Within r²SCAN+rVV10, the reaction Si-H + H2 → Si-H + H2 of one molecule with one Si-H bond in silicon-rich hydrogenated amorphous silicon nitride (SiN:H) with 13% H (modelled as Si52N56H16) (at one 1.46 Å bond picked as typical, with the attacked Si bonded to 1 H, 2 N and 1 Si, and the leaving H to 1 Si, at the transition state) (remark: the glass is a bond-switching model; other bonds change too) is found to have an attacked-Si Bader charge of 2.49 e, a net atomic charge of the leaving H from Bader analysis of -0.26 e, a Bader effective charge of the attacking H atom from the molecule of -0.56 e and a transferred-H Bader charge of 0.05 e. The reaction Si-N + CH3OH → Si-OCH3 + H-N of one molecule with one Si-N bond in glassy Si$_{2}$N$_{2}$O (pre-reaction complex at a typical Si–N bond (1.75 Å), Si coordinated by 1 O and 3 N, leaving N coordinated by 3 Si, angles to the bond 87° and 134°) was studied in r²SCAN+rVV10 (remark: a learned potential made the glass; other bonds change too), where its attacked-Si Bader charge equals 3.14 e, its net atomic charge of the leaving N from Bader analysis equals -2.27 e, its Bader charge on the O atom of the molecule equals -1.33 e and its transferred-H Bader charge equals 0.68 e. Within r²SCAN+rVV10, the reaction Si-H + HBr → Si-Br + H2 of one molecule with one Si-H bond in hydrogenated amorphous silicon carbide (SiC:H) with 42% H (modelled as Si40C44H60) (at one 1.49 Å bond picked for a low product, with the attacked Si bonded to 1 H and 3 C, and the leaving H to 1 Si, before the molecule comes) (remark: the glass is a bond-switching model) is found to have an attacked-Si Bader charge of 2.74 e and a net atomic charge of the leaving H from Bader analysis of -0.67 e.